Task: estimate the PBEsol result for La2LuScGa4 [P4/mmm].
Answer: electronic DOS in a window of about ±0.2 eV centered on the Fermi energy 0.576 states/eV per atom

Q: What does MACE-MPA-0+D3(BJ) (machine-learned potential) give for ZnAl2Se4 [R-3m] (+2% biaxial strain in the (0001) plane)?
A: The strain energy per atom is 6.637 meV/atom and the direction-averaged in-plane stress σip (positive for tension) is 2.232 GPa.